Calculated properties

Compound, Space group, Theory, Electronic density of states near the Fermi level (within about 0.4 eV) [states/eV per atom], Spin polarisation near the Fermi level [%], max. atomic spin moment m_s [μB]
VSn₃S₃Se₅, "P3m1, #156", GAM, 0.455, 20.45, 1.993